Simulation summary

compound & system & functional & remark & ΔVL on adsorption with respect to the adsorbate-free substrate [eV] \\
\hline
a-SiO2 with CH3 bonded to surface Si at 4.1 groups/nm² & reacted XeF2 (split into Xe (with no bond to the surface), CH3F (with CH3 from the slab, with no bond to the surface) and F (on Si)), adsorbed at an areal density of 0.69/nm² & r²SCAN on r²SCAN+rVV10 geometries & one small patch, and a learned potential made the glass; other products may be lower & 0.28 \\